Simulation summary

Formula & Case & Theory & Remark & Thermochemical threshold at 0 K [eV] \\
\hline
gas-phase ion-pair formation e⁻ + GaMe(dmae) → GaMe⁺ + dmae⁻ + e⁻ & dmae: 2-dimethylaminoethoxo & B2GP-PLYP-D3(BJ)//ωB97X-D3(BJ) & not checked against measurements & 8.97 \\
the gas-phase dissociative ionization e⁻ + RhCl(OH) → RhCl + OH⁺ + 2 e⁻ & - & CCSD(T)//ωB97X-D3(BJ) & not checked against measurements & 16.00 \\
gas-phase dissociative electron attachment e⁻ + Se(iPr)Cl → Se(iPr) + Cl⁻ & - & PBE0-D3(BJ)//ωB97X-D3(BJ) & not checked against measurements & -0.77 \\
the gas-phase dissociative ionization e⁻ + Zr(OiPr)4 → Zr(OiPr)3⁺ + OiPr + 2 e⁻ & - & r2SCAN-D4//ωB97X-D3(BJ) & not checked against measurements & 10.30 \\
the gas-phase dissociative ionization e⁻ + Mo(CO)4(SMe2) → Mo(CO)4 + Me2S⁺ + 2 e⁻ & - & B2GP-PLYP-D3(BJ)//ωB97X-D3(BJ) & not checked against measurements & 10.14 \\
gas-phase dissociative ionization e⁻ + SeH(NEtMe) → Se(NEtMe)⁺ + H + 2 e⁻ & - & CCSD(T)//ωB97X-D3(BJ) & not checked against measurements & 10.23 \\
gas-phase dissociative ionization e⁻ + n-C3F7I → CF3CFCF2I + F⁺ + 2 e⁻ & parent molecule: heptafluoro-1-iodopropane & r2SCAN-D4//ωB97X-D3(BJ) & - & 22.23 \\
gas-phase ion-pair formation e⁻ + Ti(NMe2)(OH) → Ti(OH)⁺ + NMe2⁻ + e⁻ & - & PBE0-D3(BJ)//ωB97X-D3(BJ) & not checked against measurements; an electronic state is unsure & 9.53 \\
H⁻ formation from gaseous CHF$_2$OCH$_3$ by electron-induced ion-pair dissociation, leaving CHF$_2$OCH$_2$⁺ & parent molecule: difluoromethyl methyl ether & r2SCAN-D4//ωB97X-D3(BJ) & not checked against measurements & 11.26 \\
dissociative electron ionisation of an isolated MoCl(CO) molecule into Mo(CO)⁺, atomic chlorine and 2 outgoing electrons & - & r2SCAN-D4//ωB97X-D3(BJ) & not checked against measurements & 11.44 \\
gas-phase dissociative electron attachment e⁻ + WMe5 → WMe4 + CH3⁻ & - & PBE0-D3(BJ)//ωB97X-D3(BJ) & not checked against measurements & 1.74 \\
gas-phase CF$_3$⁺ formation via e⁻ + C$_2$F$_5$Br → CF$_2$Br + CF$_3$⁺ + 2e⁻ & parent molecule: bromopentafluoroethane & PBE0-D3(BJ)//ωB97X-D3(BJ) & - & 12.76 \\
reaction SiCl$_3$(NCO)(g) + e⁻ → SiCl$_3$⁺(g) + NCO⁻(g) + e⁻ & - & CCSD(T)//ωB97X-D3(BJ) & not checked against measurements & 9.38 \\
the gas-phase dissociative electron attachment e⁻ + MnI2 → MnI + I⁻ & - & ωB97M-V//ωB97X-D3(BJ) & not checked against measurements & 0.34 \\
electron-impact dissociative attachment of LaOBr gas forming LaO and Br⁻ & - & r2SCAN-D4//ωB97X-D3(BJ) & not checked against measurements & 1.08 \\
gas-phase OH⁺ formation via e⁻ + HfF$_2$(OH)$_2$ → HfF$_2$(OH) + OH⁺ + 2e⁻ & - & PBE0-D3(BJ)//ωB97X-D3(BJ) & not checked against measurements & 18.52 \\
the gas-phase dissociative electron attachment e⁻ + Ir(OMe)3 → Ir(OMe)2⁻ + OCH3 & - & r2SCAN-D4//ωB97X-D3(BJ) & not checked against measurements & 1.25 \\
the gas-phase dissociative electron attachment e⁻ + WO2(NEtMe)2 → WO(NEtMe)2 + O⁻ & - & r2SCAN-D4//ωB97X-D3(BJ) & not checked against measurements & 5.96 \\
the gas-phase ion-pair formation e⁻ + AlF → Al⁺ + F⁻ + e⁻ & - & PBE0-D3(BJ)//ωB97X-D3(BJ) & not checked against measurements & 9.57 \\
gas-phase dissociative electron attachment e⁻ + Si(O)HMe → Si(O)H + CH3⁻ & - & PBE0-D3(BJ)//ωB97X-D3(BJ) & not checked against measurements & 3.58 \\
the gas-phase dissociative electron attachment e⁻ + TaCl5(OH2) → TaCl4(OH2)⁻ + Cl & - & ωB97M-V//ωB97X-D3(BJ) & not checked against measurements & 1.80 \\
gas-phase dissociative ionization e⁻ + AlCl2(NHMe) → AlCl(NHMe)⁺ + Cl + 2 e⁻ & - & PBE0-D3(BJ)//ωB97X-D3(BJ) & not checked against measurements & 12.24 \\
the gas-phase dissociative electron attachment e⁻ + RuS3 → RuS2⁻ + S & - & r2SCAN-D4//ωB97X-D3(BJ) & not checked against measurements; the double hybrid and the other functionals disagree; a ground state's spin is unsure & 1.60 \\
gas-phase dissociative electron attachment e⁻ + PH(OMe) → P(OMe) + H⁻ & - & CCSD(T)//ωB97X-D3(BJ) & not checked against measurements & 2.39 \\
the gas-phase dissociative electron attachment e⁻ + Hf(iPr)Cl3 → Hf(iPr)Cl2 + Cl⁻ & - & ωB97M-V//ωB97X-D3(BJ) & not checked against measurements & 1.91 \\
gas-phase dissociative ionization e⁻ + Ga(OEt) → Ga⁺ + OEt + 2 e⁻ & - & ωB97M-V//ωB97X-D3(BJ) & not checked against measurements; a structure keeps a stray imaginary mode & 9.90 \\
RuCl(NH2)⁺ formation from gas-phase RuCl2(NH2) (e⁻ + RuCl2(NH2) → RuCl(NH2)⁺ + Cl + 2e⁻) & - & PBE0-D3(BJ)//ωB97X-D3(BJ) & not checked against measurements & 11.51 \\
gas-phase dissociative electron attachment e⁻ + Ta(NEt)I3 → Ta(NEt)I2 + I⁻ & - & B2GP-PLYP-D3(BJ)//ωB97X-D3(BJ) & not checked against measurements & 0.85 \\
reaction IrBr$_3$(g) + e⁻ → IrBr$_2$⁻(g) + Br(g) & - & PBE0-D3(BJ)//ωB97X-D3(BJ) & not checked against measurements & -0.87 \\
electron-impact dissociative attachment of CHFBr$_2$ gas forming CFBr$_2$ and H⁻ & - & r2SCAN-D4//ωB97X-D3(BJ) & not checked against measurements & 3.18 \\
gas-phase dissociative attachment (e + AlCl2(OH2) → Cl + AlCl(OH2)⁻, anion made up of weakly associated fragments) & - & PBE0-D3(BJ)//ωB97X-D3(BJ) & not checked against measurements & 3.23 \\
the gas-phase dissociative electron attachment e⁻ + FeO(OH) → Fe(OH)⁻ + O & - & PBE0-D3(BJ)//ωB97X-D3(BJ) & not checked against measurements; a ground state's spin is unsure & 3.29 \\